First-principles data

Sc5SbTe4 in I4/m by r2SCAN+rVV10 -> mass density 5.65 g/cm3, decomposition energy (negative if stable) 53 meV atom⁻¹, atomization energy per atom 4.67 eV/atom, DOS at the Fermi level 0.68 per eV per atom
In$_2$TaTi$_3$ in P4/mmm, No. 123 by r2SCAN -> mass density 8.24 g/cm3, decomposition energy (negative if stable) 15 meV atom⁻¹, DOS at the Fermi level 0.47 per eV per atom
In$_5$Si (041) in Cmmm, No. 65 by r2SCAN -> WF 3.88 eV
boron subarsenide (10$\bar{1}$1) in R$\bar{3}$m, No. 166 by r2SCAN -> ionization potential (IP) 5.91 eV
FePd2Au in P4/mmm by r2SCAN -> atomic volume 15.1 Å³/atom
YRbBr$_4$ in C2/c, No. 15 by r2SCAN+rVV10 -> heat of formation -2.07 eV/atom
Nb$_2$SrRb$_2$O$_7$ in I4/mmm, No. 139 by HSE06 -> computed minimum vertical gap between the valence and conduction bands 3.48 eV
IrCa$_4$O$_6$ (11$\bar{2}$0) in R$\bar{3}$c, No. 167 by r2SCAN+rVV10 -> γ$_{surf}$ 1.16 J/m²
AlTa$_3$C$_2$ in P6$_3$/mmc, No. 194 by r2SCAN -> mean surface energy of the equilibrium morphology 2.482 J/m², dominant facet family's share of the equilibrium crystal shape (ECS) area 43 %, Wulff shape flatness 1, elongation of the Wulff shape 1.2, Wulff shape sphericity Ψ 0.92, energy of formation of a 5 nm nanocrystal -0.387 eV/atom
WAl$_8$Sc$_7$F$_{48}$ in R$\bar{3}$, No. 148 by r2SCAN (remark: the magnetic order is undecided) -> maximum local magnetic moment 1.49 Bohr magnetons, magnetization 0.04 T, energy change from FM to the most stable non-FM ordering 0.0 meV per magnetic atom
RaZnC$_2$O$_6$ in R$\bar{3}$, No. 148 by r2SCAN -> B$_0$ 75 GPa
Zr$_4$Sr$_3$BaO$_{12}$ in I4mm, No. 107 by r2SCAN+rVV10 -> net magnetic moment μ 0.00 μB/atom
YAlGeO5 in Pbam, (100) surface by r2SCAN -> γ$_{surf}$ 1.56 J/m²
calcite lutetium orthoborate in R$\bar{3}$c, No. 167 by r2SCAN -> r2SCAN electronic dielectric constant 3.25
IrScO$_3$ in Pnma, No. 62 by HSE06 -> computed bandgap 3.16 eV
Sb$_7$O$_6$F$_9$ in Aem2, No. 39 by HSE06 -> computed bandgap 4.06 eV
In3Se4 in R-3m by r2SCAN+rVV10 -> modulus of rigidity 20 GPa, Young's modulus E 51 GPa
wurtz-stannite CdAg$_2$SiS$_4$, Cu$_{\mathrm{Ag}}$ center by the study of a defect (r2SCAN, along one configuration coordinate) -> full width at half maximum of the defect emission at 300 K 0.27 eV, Huang–Rhys parameter S of the defect center 5.7
L10 CoPt in P4/mmm, (101) surface, sites: 1 by RPA, on RPBE's structures -> adsorption energy ΔE$_{ads}$ of O at the random-phase approximation (RPA) level 0.56 eV
iron germanium telluride (0001) in P6$_3$/mmc, No. 194 by r2SCAN -> WF 4.61 eV
ScPd in Pm-3m, (221) surface by r2SCAN+rVV10 -> WF 3.52 eV
Fe3Pd13 in P4/mmm, (113) surface by r2SCAN -> γ$_{surf}$ 1.70 J/m²
magnesium ferrite (110) in P4$_1$22, No. 91 by r2SCAN+U -> γ$_{surf}$ 1.47 J/m²
hcp osmium by r2SCAN+rVV10 -> computed bandgap 0.00 eV; vs measured: band gap 0 eV (a metal, no gap)
rhombohedral Cu1 Pr4 S3 in R-3m, rhombohedral by r2SCAN -> modulus of rigidity 36 GPa, Young's modulus E 93 GPa
Be$_2$GeSiN$_4$ in I$\bar{4}$, No. 82, In$_{\mathrm{Ge}}$ center by the study of a defect in DD-RSH-CAM (with r2SCAN's lattice and size correction) -> donor level below the CBM (DD-RSH-CAM) 4.85 eV, defect acceptor level above the VBM (DD-RSH-CAM) 1.23 eV, DD-RSH-CAM depth of the defect's deepest level from the nearer band edge 1.23 eV
orthorhombic calcium hafnium oxide by PBEsol -> modulus of rigidity 97 GPa, Young's modulus E 243 GPa
Ti4NH in I41md by r2SCAN -> B$_0$ 155 GPa
ZnTbPO in R$\bar{3}$m, No. 166 by HSE06+D3 -> atomic volume 16.0 Å³/atom
Co$_4$FeMn$_3$ in P4/mmm, No. 123 by r2SCAN -> net magnetic moment μ 2.14 μB/atom
Ag2PbTe3 in Immm by r2SCAN+rVV10 -> B$_0$ 58 GPa
orthorhombic calcium titanium oxide by r2SCAN+U -> heat of formation -3.46 eV/atom; vs measured: formation enthalpy -3.4422 eV/atom (298 K)